formula	space group	method	result
Ba2Ti6O11N2	No. 8	r2SCAN	hole effective mass along the b axis 2.0 m_e; hole effective mass at 3° from the a* axis 5.5 m_e; m* of holes at 3° from the c-axis 21 m_e
BaCaHgP2	Cmc21	r2SCAN+rVV10 shifted to the HSE06 gap	refractive index for 589 nm light polarised parallel to the a-axis 3.85; refractive index n_b at 589 nm 3.91; n_c(589 nm) 3.60
Mn(C3H6O)2(SCN)2	No. 2	r2SCAN+rVV10	unsigned quadrupole coupling constant (QCC) of Mn 64.9 MHz; highest-frequency Mn NQR line 18.9 MHz; main component V_zz of the EFG tensor at O -17.2 ×10²¹ V/m²; oxygen electric field gradient (EFG) asymmetry parameter 0.10; unsigned quadrupole coupling constant (QCC) of O 10.7 MHz; highest-frequency O NQR line 3.19 MHz
Ca4C3S	No. 1	r2SCAN	absorption cross section per unit volume of a small sphere in water from 400 to 700 nm 12 μm²/μm³; absorption cross section per unit volume of a small sphere in water from 700 to 1350 nm 5.7 μm²/μm³
Tl2MnZr2Te6	No. 12	r2SCAN+rVV10	average volume of thallium atoms by Bader partitioning 31.6 Å^3; average volume of manganese atoms by Bader partitioning 13.9 Å^3; average volume of zirconium atoms by Bader partitioning 15.3 Å^3; average volume of tellurium atoms by Bader partitioning 41.0 Å^3
half-Heusler ZrNiSb	-	r2SCAN	second-order elastic constant C11 238 GPa; second-order elastic constant C12 80.9 GPa; second-order elastic constant C44 51.2 GPa
CaMgAu	No. 129	r2SCAN	daylight transmission at 10 nm thickness 33 %; width of the energy range where the principal components of Re ε differ in sign 0.00 eV; ⟨ε_2^inter⟩ (800–2500 nm) 26
K4La3NpSe8	No. 166	r2SCAN+rVV10 shifted to the HSE06 gap	RI at 589 nm (polarization ⊥ c) 2.60; n_c(589 nm) 2.23
Ag3AuF6	No. 14	HSE06	theoretical smallest direct gap 2.20 eV; bandgap calculated with spin–orbit coupling (SOC) 2.21 eV; theoretical direct band gap with SOC 2.25 eV
MgPd5Si2	No. 71	r2SCAN	main component V_zz of the EFG tensor at Mg 1.27 ×10²¹ V/m²; magnesium electric field gradient (EFG) asymmetry parameter 0.44; unsigned quadrupole coupling constant (QCC) of Mg 6.13 MHz; highest-frequency Mg NQR line 1.78 MHz; main component V_zz of the EFG tensor at Si 3.85 ×10²¹ V/m²; silicon electric field gradient (EFG) asymmetry parameter 0.19
Y2Co3Ge	No. 194	r2SCAN	E_f -0.33 eV atom⁻¹
CeHCl5	No. 15	r2SCAN+rVV10	nearest-neighbour H–Cl distance 1.56 Å; nearest-neighbour Ce–Cl distance 2.50 Å
SrYAgCl6	No. 163	r2SCAN+rVV10 shifted to the HSE06 gap	refractive index in the long-wavelength limit 1.74; electronic dielectric constant 3.03; 589 nm refractive index 1.77; birefringence in the long-wavelength limit 0.013; optical birefringence at 589 nm 0.014; Abbe number 41
AgBiCdF6	No. 174	r2SCAN	main component V_zz of the EFG tensor at Ag 8.85 ×10²¹ V/m²; silver electric field gradient (EFG) asymmetry parameter 0.00; main component V_zz of the EFG tensor at Bi -1.69 ×10²¹ V/m²; bismuth electric field gradient (EFG) asymmetry parameter 0.00; unsigned quadrupole coupling constant (QCC) of Bi 17.2 MHz; highest-frequency Bi NQR line 2.87 MHz
Na3YbCl6	R3	r2SCAN+rVV10 shifted to the HSE06 gap	energy at which direct absorption first reaches 1 per micrometre 3.74 eV; theoretical excess of the optical onset over the energy gap 0.04 eV; energy at which direct absorption first reaches 10 per micrometre 3.92 eV; linear absorption coefficient (direct transitions, 589 nm) 0.00 per μm; ideal solar cell efficiency η (thickness L = 0.5 μm, direct absorption) 0.4 %
ZrCoIrIn	F-43m	r2SCAN	lightness in the CIE L*a*b* color space 74; CIELAB a* -5; b* (CIELAB color) -2; chroma (C*_ab) 5